PBEsol ΔSCF on r2SCAN geometries run on ordered Hf0.5Zr0.5O2 [Pc], defect pair of a H interstitial defect and F substituting for O, polar orthorhombic phase, Hf and Zr in alternate (001) planes, charge -2, on the O site with 2 Zr at 2.04 to 2.16 Å and 1 Hf at 2.13 Å, atom: Zr with 1 H at 1.92 Å, 6 O at 2.16 to 2.88 Å and 1 F at 2.24 Å, 1.9 Å from the defect (remark: such values missed their lab check, which had only other elements) finished: core-level Zr 3d binding-energy shift (relative to the perfect crystal) = -1.72 eV
harmonic transition-state theory on r2SCAN+rVV10//rev-vdW-DF2 run on the reaction CH2NH* → CHNH* + H* on Al/Ir-terminated IrAl(110) (remark: the same calculation in rev-vdW-DF2 missed its lab check on barriers) finished: log10 of the forward rate constant in s⁻¹ (200 °C) = 9.6, log10 of the forward rate constant in s⁻¹ (300 °C) = 10.2, log10 of the forward rate constant in s⁻¹ (400 °C) = 10.7, log10 of the backward rate constant in s⁻¹ (300 °C, per site at unit coverages) = 4.6, log10 of the reaction probability per collision from the gas (300 °C) = 0.0